DFT results

r2SCAN+rVV10 shifted to the HSE06 gap predicts that trigonal LaPrGeCl2 in No. 156 has a n_∞ of 3.36, an optical dielectric constant of 11.3, a n at 589 nm of 2.50, a double refraction at long wavelengths of 0.782, a birefringence at 589 nm of 1.474 and a direct optical absorption onset E_onset at 1 μm⁻¹ of 0.87 eV.